harmonic free energies on rev-vdW-DF2 gives an adlayer of NO on the Si termination of Mo$_5$Si$_3$(110) (periodic surface cell of 1.01 square nanometres) (remark: not checked against measurements; rough, and ignores reactions) a steady coverage at thermodynamic equilibrium under 10 Pa NO at 400 °C of 4.0 per nm².
harmonic free energies on r2SCAN+rVV10//rev-vdW-DF2 gives an adsorbed layer of atomic hydrogen on NiSi(010) (Ni/Si-terminated, cell axes b < a < c) (periodic surface cell of 1.16 square nanometres) (remark: not checked against measurements; rough, and ignores reactions) a steady coverage at thermodynamic equilibrium under 10 Pa H$_2$ at 200 °C of 6.9 per nm², a steady coverage at thermodynamic equilibrium under 10 Pa H$_2$ at 300 °C of 3.5 per nm² and a steady coverage at thermodynamic equilibrium under 10 Pa H$_2$ at 400 °C of 0.0 per nm².
harmonic free energies on optB88-vdW//rev-vdW-DF2 gives an adlayer of atomic F on Hf/N-terminated HfN(100) (1.03 nm² cell) (remark: not checked against measurements; rough, and ignores reactions; a lower bound, as no denser layer was counted) a steady coverage at thermodynamic equilibrium under 10 Pa F$_2$ at 200 °C of 19.5 per nm², a steady coverage at thermodynamic equilibrium under 10 Pa F$_2$ at 300 °C of 19.5 per nm² and a steady coverage at thermodynamic equilibrium under 10 Pa F$_2$ at 400 °C of 19.5 per nm².
harmonic free energies on optB88-vdW//rev-vdW-DF2 gives the O(ad) layer on Sc/Si-terminated ScSi(010) (cell edges c < a < b) (periodic surface cell of 1.16 square nanometres) (remark: not checked against measurements; rough, and ignores reactions; a lower bound, as no denser layer was counted) a steady coverage at thermodynamic equilibrium under 10 Pa O$_2$ at 200 °C of 16.3 per nm², a steady coverage at thermodynamic equilibrium under 10 Pa O$_2$ at 300 °C of 16.3 per nm² and a steady coverage at thermodynamic equilibrium under 10 Pa O$_2$ at 400 °C of 16.3 per nm².
harmonic free energies on RPBE//rev-vdW-DF2 gives an adlayer of PF$_3$ on the Si termination of NiSi$_2$(111) (periodic surface cell of 1.15 square nanometres) (remark: not checked against measurements; rough, and ignores reactions) a steady coverage at thermodynamic equilibrium under 10 Pa PF$_3$ at 200 °C of 0.0 per nm², a steady coverage at thermodynamic equilibrium under 10 Pa PF$_3$ at 300 °C of 0.0 per nm² and a steady coverage at thermodynamic equilibrium under 10 Pa PF$_3$ at 400 °C of 0.0 per nm².
harmonic free energies on optB88-vdW//rev-vdW-DF2 predicts that the (110) facet of RuAl, Al/Ru-terminated, with adsorbed PF$_3$ (periodic surface cell of 1.01 square nanometres) (remark: not checked against measurements; rough, and ignores reactions) has a steady coverage at thermodynamic equilibrium under 10 Pa PF$_3$ at 200 °C of 3.9 per nm², a steady coverage at thermodynamic equilibrium under 10 Pa PF$_3$ at 300 °C of 3.9 per nm² and a steady coverage at thermodynamic equilibrium under 10 Pa PF$_3$ at 400 °C of 3.9 per nm².
harmonic free energies on optB88-vdW//rev-vdW-DF2 predicts that PF$_3$/Ru(0001) (periodic surface cell of 1.02 square nanometres) (remark: rough, and ignores reactions) has a steady coverage at thermodynamic equilibrium under 10 Pa PF$_3$ at 200 °C of 3.9 per nm², a steady coverage at thermodynamic equilibrium under 10 Pa PF$_3$ at 300 °C of 3.9 per nm² and a steady coverage at thermodynamic equilibrium under 10 Pa PF$_3$ at 400 °C of 3.9 per nm².
harmonic free energies on r2SCAN+rVV10//rev-vdW-DF2 gives NH$_3$/Pt(111) (periodic surface cell of 1.29 square nanometres) (remark: rough, and ignores reactions) a steady coverage at thermodynamic equilibrium under 10 Pa NH$_3$ at 200 °C of 0.8 per nm², a steady coverage at thermodynamic equilibrium under 10 Pa NH$_3$ at 300 °C of 0.8 per nm² and a steady coverage at thermodynamic equilibrium under 10 Pa NH$_3$ at 400 °C of 0.0 per nm².
harmonic free energies on RPBE//rev-vdW-DF2 predicts that an adlayer of PF3 on Al-terminated NiAl(100) (1.0 nm² cell) (remark: not checked against measurements; rough, and ignores reactions; a lower bound, as no denser layer was counted) has a steady coverage at thermodynamic equilibrium under 10 Pa PF$_3$ at 200 °C of 3.0 per nm².
harmonic free energies on optB88-vdW//rev-vdW-DF2 predicts that Ni(111) with an adlayer of Zn atoms (periodic surface cell of 0.85 square nanometres) (remark: not checked against measurements; rough, and ignores reactions) has an equilibrium coverage (300 °C, under 10 Pa of Zn) of 14.2 per nm² and an equilibrium coverage (400 °C, under 10 Pa of Zn) of 14.2 per nm².
harmonic free energies on RPBE//rev-vdW-DF2 predicts that H-covered CoSi$_2$(110) surface with Co/Si termination (atomic H adlayer) (periodic surface cell of 1.21 square nanometres) (remark: not checked against measurements; rough, and ignores reactions) has a steady coverage at thermodynamic equilibrium under 10 Pa H$_2$ at 200 °C of 0.0 per nm², a steady coverage at thermodynamic equilibrium under 10 Pa H$_2$ at 300 °C of 0.0 per nm² and a steady coverage at thermodynamic equilibrium under 10 Pa H$_2$ at 400 °C of 0.0 per nm².
harmonic free energies on RPBE//rev-vdW-DF2 gives an adsorption layer of NH$_3$ on the (210) facet of TiSi (silicon termination, cell edges b < c < a) (periodic surface cell of 0.97 square nanometres) (remark: not checked against measurements; rough, and ignores reactions) a steady coverage at thermodynamic equilibrium under 10 Pa NH$_3$ at 200 °C of 0.0 per nm², a steady coverage at thermodynamic equilibrium under 10 Pa NH$_3$ at 300 °C of 0.0 per nm² and a steady coverage at thermodynamic equilibrium under 10 Pa NH$_3$ at 400 °C of 0.0 per nm².